We ran LAK on r2SCAN geometries on an O atom (bonded to 2 In, 1 Ga and 1 Zn; to 2 In and 1 Zn without the defect; 3.42 Å from the defect) at interstitial H (charge -1; as a hydroxyl; nearest metals Ga at 2.5 Å, Zn at 2.7 Å, In at 3.0 Å, In at 3.2 Å and Zn at 3.6 Å) in InGaZnO4 (amorphous) (remark: such values missed their lab check; a learned potential made the glass; metals trap two of the electrons, and in HSE06 such forms are almost never as stable as charge +1; includes a lasting rearrangement of the glass) and found that its NQCC C_Q for ¹⁷O is 1.80 MHz.